Relaxed structures from a DFT study of F on C's site at the Si core of the 90° Shockley partial in SiC (F-43m)

They can include metastable forms and reference structures, such as a clean host or a free molecule. Learned potentials proposed many of the starting structures, and made any amorphous part.

The defect in the dipole's cell (C287FSi288, charge +3), relaxed in r2SCAN:
576
Lattice="15.0888 -15.1411 0.0158 16.9147 15.1411 -0.0209 0 0 12.3218" pbc="T T T"
C 12.053 -10.412 0.01
Si 13.834 -9.777 0.008
C 8.44 -7.884 0.015
C 13.82 -7.879 0.007
Si 15.606 -7.254 0.006
Si 10.234 -7.247 0.008
C 15.64 -5.361 0.007
C 20.926 -5.383 0.007
Si 22.699 -4.784 0.023
Si 12.085 -4.708 0.01
Si 17.432 -4.735 0.004
C 22.751 -2.901 0.024
C 27.842 -2.914 0.006
C 12.166 -2.803 0.02
C 17.536 -2.846 0.002
Si 2.856 -2.202 0.002
Si 14.031 -2.194 0.01
C 2.611 -0.312 0.023
C 14.281 -0.307 0.012
Si 0.799 0.323 -0.001
Si 16.104 0.33 -0.004
C 16.284 2.215 -0.001
C 27.269 2.158 0.004
Si 18.091 2.845 -0.005
Si 29.042 2.829 -0.008
Si 12.859 2.925 -0.005
C 18.156 4.734 0.001
C 23.55 4.679 0.028
C 12.875 4.778 0.005
Si 25.351 5.321 0.003
Si 14.642 5.39 0.002
Si 19.953 5.351 0.004
C 9.341 7.247 -0.002
C 14.637 7.261 0.006
C 19.965 7.251 0.002
Si 11.106 7.863 0.019
Si 16.401 7.891 -0.001
Si 21.75 7.877 0.004
C 11.079 9.719 0.047
C 16.359 9.776 -0.005
C 21.724 9.784 -0.006
Si 12.825 10.361 0.005
Si 18.118 10.406 -0.011
Si 11.006 0.523 0.063
Si 23.547 2.751 0.064
Si 24.521 -2.322 0.17
C 25.056 -0.5 0.605
Si 8.84 0.741 0.593
C 26.589 -0.492 1.315
C 8.481 2.3 1.45
C 13.053 -12.933 1.545
Si 14.811 -12.294 1.548
C 14.738 -10.404 1.547
C 20.036 -10.379 1.534
Si 16.503 -9.77 1.546
C 11.127 -7.883 1.548
C 16.49 -7.884 1.545
C 21.777 -7.885 1.54
Si 12.928 -7.255 1.548
Si 18.26 -7.251 1.545
C 18.29 -5.371 1.544
C 7.533 -5.312 1.547
Si 20.066 -4.754 1.546
Si 9.346 -4.704 1.521
Si 14.773 -4.73 1.548
C 20.148 -2.871 1.54
C 3.806 -2.827 1.549
C 14.874 -2.834 1.55
C 9.349 -2.642 1.493
Si 5.568 -2.176 1.534
Si 16.702 -2.204 1.54
C 22.172 -0.384 1.489
C 16.937 -0.318 1.528
Si 18.77 0.311 1.498
Si 30.169 0.313 1.509
C 3.266 2.223 1.531
C 13.657 2.236 1.545
C 18.965 2.198 1.529
Si 20.801 2.8 1.533
Si 4.981 2.897 1.515
Si 15.448 2.862 1.541
Si 10.242 2.98 1.52
C 15.5 4.744 1.543
C 20.847 4.705 1.543
C 26.244 4.664 1.538
C 10.227 4.806 1.537
Si 6.693 5.407 1.513
Si 12.004 5.402 1.543
Si 17.283 5.371 1.541
C 22.662 7.243 1.549
C 17.289 7.26 1.541
Si 13.751 7.883 1.547
Si 19.066 7.884 1.539
C 13.711 9.754 1.548
C 19.031 9.781 1.534
Si 15.459 10.399 1.535
Si 20.8 10.414 1.527
C 15.367 12.282 1.522
Si 17.101 12.93 1.52
C 16.887 14.822 1.515
Si 11.129 -9.809 1.551
Si 7.537 -7.261 1.556
Si 23.546 -7.287 1.551
C 23.541 -5.445 1.56
C 12.959 -5.346 1.55
Si 25.29 -4.833 1.625
Si 21.924 -2.273 1.554
Si 26.962 -2.327 1.554
Si 11.319 -2.14 1.552
C 5.337 -0.286 1.583
C 11.686 -0.263 1.604
Si 3.459 0.34 1.554
Si 13.518 0.355 1.562
Si 26.269 2.722 1.551
Si 22.654 5.316 1.566
C 11.99 7.253 1.557
C 25.261 -2.993 1.715
C 24.386 2.105 1.656
Si 23.921 0.23 1.869
C 29.277 -0.335 3.009
Si 21.344 0.266 3.019
Si 27.399 0.264 2.962
Si 7.588 2.939 3.008
C 7.592 4.782 3.038
C 15.718 -12.926 3.086
Si 17.461 -12.285 3.088
C 12.05 -10.42 3.088
C 17.396 -10.404 3.085
Si 13.832 -9.782 3.086
Si 19.147 -9.761 3.08
C 8.438 -7.891 3.097
C 13.82 -7.884 3.086
C 19.132 -7.892 3.083
Si 10.233 -7.251 3.085
Si 15.606 -7.257 3.085
Si 20.894 -7.273 3.082
C 15.642 -5.365 3.085
C 20.902 -5.419 3.086
C 10.247 -5.301 3.076
Si 22.668 -4.844 3.093
Si 6.603 -4.738 3.095
Si 12.081 -4.707 3.088
Si 17.432 -4.736 3.084
C 22.674 -3.02 3.09
C 27.845 -2.901 3.102
C 12.153 -2.797 3.096
C 17.533 -2.848 3.081
C 6.564 -2.742 3.09
Si 8.403 -2.484 3.058
Si 2.852 -2.204 3.085
Si 14.033 -2.191 3.092
Si 19.328 -2.225 3.078
C 2.629 -0.312 3.081
C 14.289 -0.302 3.109
C 19.548 -0.337 3.057
Si 0.816 0.324 3.067
Si 16.12 0.33 3.084
Si 11.086 0.506 3.138
C 16.292 2.215 3.08
C 21.661 2.154 3.096
C 27.244 2.163 3.064
C 5.859 2.306 3.059
C 11.052 2.311 3.076
Si 18.098 2.842 3.074
Si 29.031 2.818 3.059
Si 12.844 2.909 3.085
C 18.16 4.734 3.079
C 23.546 4.676 3.128
C 12.86 4.764 3.087
Si 19.957 5.349 3.083
Si 25.351 5.314 3.086
Si 9.348 5.41 3.076
Si 14.637 5.383 3.084
C 9.338 7.253 3.083
C 14.632 7.255 3.086
C 19.969 7.255 3.08
Si 11.109 7.856 3.103
Si 16.399 7.888 3.081
Si 21.757 7.874 3.085
C 11.088 9.703 3.13
C 16.357 9.773 3.076
C 21.731 9.801 3.075
Si 12.825 10.364 3.094
Si 18.116 10.404 3.072
C 18.02 12.294 3.062
Si 14.461 12.919 3.054
F 9.362 -0.015 3.221
Si 6.037 0.451 3.151
Si 23.535 2.75 3.186
Si 24.355 -2.347 3.267
C 23.843 -0.514 3.732
C 22.305 -0.504 4.405
Si 8.075 0.54 4.374
C 26.732 -0.38 4.546
C 13.039 -12.937 4.62
Si 14.806 -12.299 4.624
C 14.734 -10.408 4.627
C 20.038 -10.377 4.622
Si 11.148 -9.787 4.629
Si 16.501 -9.773 4.625
C 11.137 -7.872 4.624
C 16.487 -7.887 4.625
C 21.781 -7.887 4.619
Si 7.536 -7.263 4.642
Si 12.934 -7.25 4.625
Si 18.257 -7.255 4.622
Si 23.547 -7.278 4.639
C 18.285 -5.378 4.624
C 23.542 -5.429 4.645
C 7.534 -5.321 4.636
C 12.964 -5.346 4.622
Si 20.06 -4.768 4.624
Si 9.35 -4.715 4.633
Si 14.776 -4.731 4.624
C 20.134 -2.895 4.621
C 3.794 -2.839 4.624
C 14.88 -2.837 4.624
C 9.358 -2.712 4.613
Si 21.906 -2.33 4.612
Si 26.957 -2.27 4.631
Si 5.542 -2.172 4.65
Si 16.703 -2.204 4.622
Si 11.304 -2.146 4.64
C 16.939 -0.318 4.62
Si 3.428 0.336 4.628
Si 18.75 0.315 4.603
Si 30.148 0.311 4.567
C 3.267 2.224 4.612
C 13.652 2.236 4.627
C 18.953 2.203 4.618
C 8.46 2.308 4.552
Si 20.781 2.815 4.622
Si 26.34 2.802 4.636
Si 4.987 2.9 4.613
Si 10.217 2.937 4.629
Si 15.447 2.859 4.623
C 15.5 4.742 4.623
C 20.84 4.715 4.628
C 26.279 4.709 4.622
C 10.218 4.78 4.614
Si 6.7 5.399 4.592
Si 11.994 5.39 4.633
Si 17.283 5.368 4.621
C 11.987 7.245 4.64
C 22.658 7.248 4.631
C 17.289 7.257 4.62
Si 13.75 7.877 4.629
Si 19.066 7.881 4.621
C 13.714 9.746 4.628
C 19.029 9.777 4.613
Si 15.459 10.4 4.615
Si 20.797 10.408 4.62
C 15.366 12.288 4.601
Si 17.102 12.932 4.599
C 16.889 14.824 4.578
Si 25.299 -4.822 4.684
C 25.275 -2.973 4.74
C 5.211 -0.29 4.65
C 11.592 -0.25 4.701
Si 13.49 0.359 4.664
C 24.558 2.14 4.741
Si 22.646 5.327 4.65
Si 24.987 0.257 4.953
C 7.837 -0.289 6
Si 21.518 0.257 6.048
Si 8.294 -2.155 6.125
C 19.636 -0.34 6.102
C 29.36 -0.337 6.122
Si 27.565 0.263 6.08
C 21.693 2.155 6.138
C 5.883 2.254 6.143
Si 7.589 2.947 6.12
C 7.585 4.789 6.128
C 18.025 12.299 6.144
Si 14.466 12.91 6.142
C 15.713 -12.925 6.164
Si 17.457 -12.283 6.165
C 12.053 -10.412 6.171
C 17.397 -10.399 6.164
Si 13.834 -9.777 6.169
Si 19.147 -9.744 6.157
C 8.441 -7.887 6.18
C 13.82 -7.879 6.167
C 19.138 -7.874 6.161
Si 10.237 -7.253 6.167
Si 15.606 -7.254 6.166
Si 20.906 -7.255 6.161
C 15.64 -5.361 6.167
C 20.926 -5.385 6.167
C 10.265 -5.324 6.156
Si 22.699 -4.784 6.184
Si 6.586 -4.713 6.18
Si 12.088 -4.714 6.162
Si 17.432 -4.735 6.164
C 22.751 -2.902 6.185
C 27.842 -2.914 6.168
C 6.514 -2.812 6.169
C 12.178 -2.813 6.154
C 17.536 -2.845 6.162
Si 2.861 -2.2 6.173
Si 14.038 -2.195 6.164
Si 19.339 -2.222 6.154
C 2.63 -0.31 6.174
C 14.307 -0.311 6.172
Si 0.808 0.324 6.154
Si 16.113 0.328 6.156
Si 6.033 0.367 6.184
C 16.288 2.214 6.162
C 27.269 2.158 6.165
C 11.086 2.359 6.164
Si 18.093 2.845 6.157
Si 23.547 2.75 6.226
Si 29.042 2.829 6.153
Si 12.845 2.917 6.17
C 18.157 4.734 6.163
C 23.55 4.678 6.19
C 12.873 4.774 6.169
Si 25.351 5.32 6.167
Si 9.347 5.404 6.155
Si 14.639 5.388 6.166
Si 19.953 5.351 6.167
C 9.34 7.248 6.16
C 14.637 7.26 6.168
C 19.965 7.251 6.163
Si 11.105 7.863 6.183
Si 16.401 7.891 6.162
Si 21.75 7.876 6.17
C 11.079 9.719 6.209
C 16.36 9.777 6.157
C 21.724 9.784 6.157
Si 12.825 10.361 6.167
Si 18.12 10.408 6.155
Si 24.521 -2.322 6.331
Si 10.936 0.522 6.314
C 25.056 -0.499 6.766
Si 8.837 0.517 7.342
C 26.589 -0.491 7.476
C 9.402 -2.733 7.611
C 8.459 2.322 7.635
C 13.053 -12.932 7.704
Si 14.811 -12.293 7.706
C 14.738 -10.403 7.707
C 20.033 -10.367 7.688
Si 11.129 -9.807 7.713
Si 16.504 -9.769 7.705
C 11.127 -7.882 7.71
C 16.489 -7.883 7.705
C 21.777 -7.884 7.699
Si 12.927 -7.253 7.709
Si 18.26 -7.251 7.703
Si 23.546 -7.285 7.713
Si 7.54 -7.242 7.722
C 18.289 -5.37 7.705
C 23.54 -5.443 7.721
C 7.545 -5.3 7.709
C 12.958 -5.345 7.708
Si 20.066 -4.754 7.706
Si 9.357 -4.669 7.677
Si 14.77 -4.729 7.708
C 20.147 -2.871 7.702
C 3.817 -2.817 7.715
C 14.872 -2.835 7.709
Si 21.924 -2.272 7.715
Si 26.962 -2.326 7.715
Si 5.592 -2.155 7.732
Si 16.7 -2.203 7.701
Si 11.337 -2.147 7.689
C 22.171 -0.383 7.651
C 11.769 -0.294 7.748
C 16.944 -0.318 7.688
Si 3.46 0.346 7.714
Si 13.519 0.338 7.723
Si 18.772 0.311 7.66
Si 30.17 0.314 7.667
C 3.262 2.229 7.689
C 13.657 2.225 7.705
C 18.967 2.199 7.69
Si 26.269 2.723 7.712
Si 20.802 2.802 7.695
Si 4.975 2.912 7.673
Si 15.441 2.858 7.704
Si 10.212 2.966 7.693
C 15.5 4.741 7.704
C 20.849 4.708 7.704
C 26.244 4.665 7.7
C 10.224 4.804 7.702
Si 22.655 5.322 7.729
Si 6.695 5.408 7.669
Si 11.997 5.395 7.708
Si 17.282 5.371 7.703
C 11.989 7.25 7.719
C 22.666 7.249 7.71
C 17.29 7.26 7.702
Si 13.75 7.881 7.709
Si 19.069 7.888 7.702
C 13.711 9.753 7.71
C 19.036 9.786 7.696
Si 15.459 10.398 7.697
Si 20.81 10.423 7.697
C 15.367 12.283 7.683
Si 17.101 12.931 7.682
C 16.889 14.823 7.669
Si 25.29 -4.832 7.787
C 5.325 -0.265 7.76
C 24.386 2.106 7.817
C 25.261 -2.992 7.876
Si 23.92 0.231 8.031
C 9.112 -0.281 9.044
Si 27.4 0.265 9.122
C 15.713 -12.925 9.245
Si 17.456 -12.282 9.248
C 12.05 -10.417 9.25
C 17.395 -10.401 9.245
Si 13.832 -9.78 9.248
Si 19.145 -9.755 9.239
C 13.819 -7.88 9.248
C 19.131 -7.888 9.243
Si 15.606 -7.255 9.247
Si 20.893 -7.27 9.24
Si 10.231 -7.234 9.247
C 15.639 -5.363 9.247
C 20.902 -5.417 9.246
C 10.25 -5.297 9.236
Si 12.076 -4.704 9.249
Si 17.43 -4.736 9.245
C 17.53 -2.848 9.244
Si 2.852 -2.201 9.245
Si 19.326 -2.224 9.24
Si 8.59 -2.111 9.184
C 2.613 -0.309 9.235
C 19.547 -0.337 9.22
C 29.279 -0.334 9.168
Si 0.81 0.325 9.223
Si 16.122 0.328 9.245
Si 21.344 0.267 9.181
Si 10.886 0.358 9.246
C 11.024 2.244 9.222
C 16.295 2.214 9.239
C 27.245 2.165 9.224
C 5.823 2.354 9.225
Si 18.099 2.843 9.234
Si 29.031 2.82 9.22
Si 12.807 2.868 9.237
Si 7.574 2.959 9.174
C 12.851 4.741 9.245
C 18.163 4.736 9.239
C 7.584 4.801 9.207
Si 25.352 5.321 9.247
Si 9.346 5.414 9.234
Si 14.627 5.371 9.243
Si 19.961 5.356 9.243
C 14.629 7.248 9.246
C 9.338 7.258 9.244
C 19.977 7.263 9.241
Si 16.397 7.885 9.242
Si 21.768 7.898 9.245
C 16.356 9.771 9.237
C 21.759 9.827 9.236
Si 18.117 10.405 9.233
C 18.019 12.295 9.222
Si 14.46 12.919 9.215
C 8.44 -7.885 9.258
Si 22.668 -4.842 9.254
Si 6.642 -4.648 9.254
C 22.674 -3.019 9.251
C 27.845 -2.9 9.262
C 12.157 -2.801 9.257
C 6.642 -2.667 9.25
Si 14.028 -2.189 9.252
C 14.312 -0.306 9.268
Si 5.97 0.506 9.349
C 21.662 2.155 9.258
Si 23.536 2.753 9.347
C 23.547 4.68 9.289
Si 11.108 7.857 9.263
C 11.089 9.704 9.291
Si 12.825 10.364 9.255
Si 24.355 -2.346 9.428
C 23.843 -0.513 9.893
Si 8.074 0.507 10.319
C 22.305 -0.503 10.567
C 26.734 -0.379 10.707
Si 30.147 0.311 10.728
C 8.448 2.305 10.728
Si 10.211 2.924 10.748
Si 6.692 5.413 10.75
C 16.886 14.825 10.739
C 13.038 -12.936 10.781
Si 14.804 -12.298 10.786
C 14.734 -10.407 10.788
C 20.03 -10.363 10.79
Si 11.147 -9.782 10.791
Si 16.501 -9.772 10.787
C 11.135 -7.864 10.788
C 16.487 -7.886 10.787
C 21.778 -7.878 10.783
Si 18.257 -7.255 10.784
Si 23.547 -7.275 10.798
Si 7.539 -7.243 10.796
Si 12.932 -7.245 10.789
C 18.285 -5.377 10.786
C 23.542 -5.426 10.806
C 7.545 -5.302 10.794
C 12.961 -5.341 10.79
Si 20.06 -4.767 10.785
Si 25.299 -4.821 10.845
Si 9.353 -4.665 10.783
Si 14.772 -4.728 10.788
C 20.133 -2.895 10.783
C 3.798 -2.835 10.779
C 14.874 -2.835 10.791
C 9.395 -2.726 10.791
Si 21.906 -2.329 10.773
Si 26.957 -2.27 10.792
Si 5.554 -2.151 10.774
Si 11.297 -2.155 10.81
Si 16.699 -2.203 10.786
C 5.14 -0.283 10.813
C 11.616 -0.271 10.83
C 16.937 -0.318 10.786
Si 3.393 0.336 10.792
Si 18.748 0.315 10.766
Si 13.474 0.35 10.794
C 3.249 2.229 10.777
C 13.65 2.229 10.78
C 18.953 2.204 10.779
Si 20.782 2.817 10.782
Si 26.34 2.804 10.797
Si 4.963 2.918 10.772
Si 15.442 2.856 10.776
C 15.499 4.739 10.782
C 20.842 4.718 10.788
C 26.28 4.711 10.782
C 10.219 4.775 10.77
Si 22.648 5.334 10.809
Si 11.993 5.385 10.785
Si 17.282 5.368 10.78
C 11.987 7.242 10.799
C 17.289 7.257 10.781
C 22.663 7.256 10.791
Si 13.749 7.875 10.787
Si 19.068 7.884 10.78
C 13.713 9.745 10.788
C 19.032 9.778 10.773
Si 15.458 10.399 10.775
Si 20.804 10.415 10.771
C 15.365 12.287 10.761
Si 17.1 12.932 10.759
C 25.276 -2.972 10.9
C 24.559 2.141 10.901
Si 24.988 0.258 11.114
C 7.75 -0.314 12.024
Si 8.288 -2.141 12.239
Si 21.518 0.257 12.209
Si 27.565 0.263 12.241
Si 7.555 2.976 12.243
C 15.709 -12.926 12.329
Si 17.452 -12.283 12.33
C 17.395 -10.399 12.329
Si 19.144 -9.743 12.325
C 19.138 -7.874 12.326
Si 20.905 -7.252 12.324
C 10.259 -5.308 12.321
Si 6.585 -4.711 12.323
C 6.512 -2.812 12.321
Si 19.339 -2.222 12.315
C 19.635 -0.34 12.265
C 29.36 -0.338 12.285
Si 6 0.364 12.302
C 21.693 2.155 12.299
C 5.87 2.255 12.299
C 11.101 2.366 12.311
C 7.582 4.802 12.291
Si 9.351 5.404 12.306
C 18.022 12.296 12.303
Si 14.466 12.91 12.302
